We ran DD-PBE0 on an O vacancy filled by one H in amorphous In-W-Zn oxide, In:W:Zn atomic ratio 3:1:2 (site mean) (remark: a learned potential made the glass; not checked against measurements) and found that its reaction energy per H of filling the vacancy from H2 gas (negative if favourable) (charge 0 when empty and +1 when filled, Fermi level at the conduction band minimum) is 0.59 eV and its reaction energy per H of filling the vacancy from H2 gas (negative if favourable) (charge +2 when empty and +1 when filled, Fermi level at the conduction band minimum) is -1.14 eV.